Computed values

pyrochlore Y2Ge2O7 [Fd-3m], (110) surface by r²SCAN => ionization potential (IP) 6.00 eV
Cd4 Mg3 Pb1 Se16 Zn8 [P-4m2, no. 115] by HSEsol => net spin moment 0.00 Bohr magnetons per atom
S2 Se1 Ta5 [P4mm, no. 99] by r2SCAN+D4 => net spin moment 0.00 Bohr magnetons per atom
AgCd2InSe4 [I-42m], (110) surface by r²SCAN => surface energy per unit area 0.36 J/m2